First-principles data

HSE06 ΔSCF on r2SCAN+rVV10 geometries run on bare hexagonal La2O3(0001), O atom (in CHO2; bonded to C, and to La of the surface; accepting an H bond from O) of reacted HCOOH (split into CHO2 (on La) and H (on O)), coverage 0.83 per nm² (remark: not checked against measurements; other products may be lower; a little less sure, as it converged slowly) finished: O 1s core-level shift (CLS) from the line of O bound to C in gas-phase HCOOH = -2.48 eV
HSE06 ΔSCF run on amorphous Al2O3 on β-Ga2O3(-201), O atom (bonded to 4 Ga at 1.93 to 2.07 Å; 4.6 Å from the defect's centre; 1.6 Å into the β-Ga2O3 from the interface) at an O vacancy (charge +2; 6.0 Å into the β-Ga2O3 from the interface) in a stack (remark: atoms' shifts narrowly missed their lab check; one small model of the interface; the glass has partly ordered) finished: E_B(O 1s, with defect) − E_B(O 1s, same atom without defect) = 1.07 eV